[DFT-HSE06] ZrGd2O5 (C2/c): computed smallest direct band-gap energy Eg,dir = 4.77 eV, ρ = 7.20 g/cm³, ΔE vs. competing phases = 65 meV/atom
[DFT-r2SCAN] InEr3N (Pm-3m): ρ = 9.89 g/cm³, DOS at the Fermi level = 0.36 per eV per atom
[r²SCANh] Sn16Zn7CaO40 (Fmm2): formation energy = -1.78 eV atom⁻¹
[an optimally tuned hybrid (PBE-based)] Cu3PS4 (copper(I) tetrathiophosphate) (Pmn21): tuned short-range exact-exchange mixing parameter = 24.3 %, WF spread Ω for the orbital used to tune the hybrid = 3.50 Å²
[DFT-r2SCAN] Cu2V (P4/nmm): ρ = 8.18 g/cm³, ΔE vs. competing phases = 10 meV/atom, atomisation energy per atom = 4.14 eV atom⁻¹, DOS at the Fermi level = 0.42 per eV per atom
[DFT-r2SCAN] GaTi (Pnma): volume per atom = 16.3 Å3/atom
[DFT-r2SCAN] Ni2HfSi2 (I4/mmm): ρ = 8.76 g/cm³, ΔE vs. competing phases = -8 meV/atom, atomisation energy per atom = 5.78 eV atom⁻¹, DOS at the Fermi level = 0.47 per eV per atom
[DFT-r2SCAN] Rh5Pr2B4 (Fmmm): ρ = 8.99 g/cm³, ΔE vs. competing phases = -19 meV/atom, DOS at the Fermi level = 0.37 per eV per atom
[DFT-r2SCAN] Ru3Ge7 (Im-3m): volume per atom = 16.4 Å3/atom
[DFT-r2SCAN] Mn5Pd10In4Sb (R-3m): formation energy = -0.54 eV atom⁻¹
[DFT-HSE06] PrRbTe4 (P4/nbm), carriers: electrons (remark: without spin-orbit coupling): HSE06 conduction-band effective mass in the light-mass direction = 0.34 m_0, HSE06 electron effective mass along the heaviest direction = 4.26 m_0, assured electron density-of-states effective mass (HSE06) = 2.05 m_0, Nv*K* (electrons, HSE06) = 8.7, assured electron complexity factor (HSE06) = 8.7, min[E_CB2(k) − E_CB1(k)] for k near the CBM (HSE06) = 0.25 eV
[r²SCAN+rVV10] MnGeBr4 (C2/m): computed energy gap = 2.67 eV
[r²SCAN+rVV10] LaSb2 (Cmce), (112) surface: surface energy per unit area = 0.78 J m-2
[r²SCAN+rVV10] BiAu3Ca4 (I4/mmm): ρ = 8.04 g/cm³, ΔE vs. competing phases = 58 meV/atom, atomisation energy per atom = 3.69 eV atom⁻¹, DOS at the Fermi level = 0.41 per eV per atom
[r²SCAN+rVV10] VMg4O5 (C2/m): effective mass of electrons = 0.39 m_0
[r²SCAN+rVV10] Al2La4O (I4/mmm): formation energy = -1.05 eV atom⁻¹
[r²SCAN+rVV10] Bi2AsS (R-3m), (01-15) surface: surface energy per unit area = 0.22 J m-2
[r²SCANh] Ca7CdTi8Te8O48 (P312): magnetic moment = 0.00 Bohr magnetons per atom
[r²SCAN, with the LDA for the positron] wurtzite-stannite copper cadmium germanium sulfide: lifetime of delocalized positrons in the perfect lattice = 203 ps
[G₀W₀@r²SCAN] Sc2Cl3 (C2/m): one-shot GW band gap = 1.28 eV
[RPBE] μ-Fe7W6, (0001) surface: ΔE_ads(COOH) at the RPBE level = -1.77 eV, ΔE_ads(HCOO) at the RPBE level = -2.14 eV, RPBE adsorption energy difference (COOH minus HCOO) = 0.368 eV
[DFT-PBEsol] Sc5S6 (C2/m): formation energy = -2.06 eV atom⁻¹
[r²SCAN+rVV10] Ti2Rb2Se5 (C2/m): bulk elastic modulus = 23 GPa
[DFT-r2SCAN] Sc2YN3 (P-3m1): formation energy = -2.05 eV atom⁻¹